DFT results

We ran r²SCAN+rVV10 on an amorphous solid of 62.5% Si3N4, 37.5% AlN by moles (remark: a learned potential made the glass) and found that its harmonic heat capacity (500 K) is 0.959 J/(g K) and its harmonic heat capacity (600 K) is 1.03 J/(g K).
When substitutional Br on the O site in O-Zr glass (33.3 at.% Zr, balance O) (mean of the individual site values) is calculated with HSE06 (remark: this method failed its lab check; a learned potential made the glass; only 3 of 6 sites gave a value), the effective correlation energy U (charge 0) is -0.20 eV.
When amorphous Hf62Nb38 oxide is calculated with r²SCAN+rVV10 (remark: a learned potential made the glass; this method failed its lab check; its conductivities tend to be low), the Allen-Feldman thermal conductivity at 300 K is 0.786 W/(m K) and the thermal diffusivity at 300 K is 0.328 mm²/s.
When Zn0.8Mg0.11Ga0.09O1.05 glass is calculated with r²SCAN+rVV10 (remark: a learned potential made the glass), the density is 5.18 g/cm³.
We ran r2SCAN on non-crystalline Fe0.71P0.17Nb0.12 (remark: a learned potential made the glass) and found that its harmonic heat capacity (100 K) is 0.235 J/(g K), its harmonic heat capacity (150 K) is 0.318 J/(g K), its harmonic heat capacity (200 K) is 0.362 J/(g K), its harmonic heat capacity (250 K) is 0.388 J/(g K), its harmonic heat capacity (300 K) is 0.403 J/(g K) and its harmonic heat capacity (400 K) is 0.419 J/(g K).
We ran r²SCAN+rVV10 on amorphous As36S33Se31 (remark: a learned potential made the glass; its conductivities tend to be high) and found that its Cahill-Pohl minimum thermal conductivity at 300 K is 0.28 W/(m K), its Cahill-Pohl minimum thermal conductivity at high temperature is 0.29 W/(m K), its longitudinal speed of sound is 2.30 km/s and its transverse speed of sound is 1.22 km/s.
When Si0.64Ti0.25Al0.11O1.94 glass is calculated with r²SCAN+rVV10 (remark: a learned potential made the glass), the harmonic heat capacity (500 K) is 0.926 J/(g K) and the harmonic heat capacity (600 K) is 0.981 J/(g K).
When amorphous Si51Al49 oxynitride with 8% N is calculated with HSE06 (remark: a learned potential made the glass), the calculated gap with tail states is 4.850 eV.
We ran r²SCAN+rVV10 on Ga0.52Ge0.28Si0.2O1.74 glass (remark: a learned potential made the glass) and found that its harmonic heat capacity (100 K) is 0.217 J/(g K), its harmonic heat capacity (150 K) is 0.323 J/(g K), its harmonic heat capacity (200 K) is 0.407 J/(g K), its harmonic heat capacity (250 K) is 0.474 J/(g K), its harmonic heat capacity (300 K) is 0.527 J/(g K) and its harmonic heat capacity (400 K) is 0.600 J/(g K).
When Al0.67Si0.18Bi0.15O1.59 glass is calculated with r²SCAN+rVV10 (remark: a learned potential made the glass), the mean Born charge (Al) is 2.80 e, the mean Born charge (Bi) is 3.89 e, the mean Born charge (O) is -1.92 e and the mean Born charge (Si) is 3.20 e.
We ran r²SCAN+rVV10 on Te0.5Sb0.27Ga0.17Se0.06 glass (remark: a learned potential made the glass) and found that its mean Born charge (Ga) is 2.46 e, its mean Born charge (Sb) is 2.38 e, its mean Born charge (Se) is -2.41 e and its mean Born charge (Te) is -1.86 e.
We ran r²SCAN with HSE06's shift on amorphous Si53B38Zn9 oxide (remark: a learned potential made the glass) and found that its calculated Tauc gap is 6.463 eV and its refractive index at 633 nm is 1.501.